With CCSD(T)//ωB97X-D3(BJ), we obtain for the homogeneous gas reaction ScBr<sub>3</sub> + CH<sub>3</sub> → ScBr<sub>2</sub> + CH<sub>3</sub>Br (abstraction route) (remark: the same calculation in ωB97M-V missed its lab check on activation energies; the saddle lies below the separated products; its basis overbinds saddles with such heavy atoms, so the barrier is probably too low) a ΔH‡ (298 K, doublet path, vs. separated reactants) of 81.9 kJ/mol.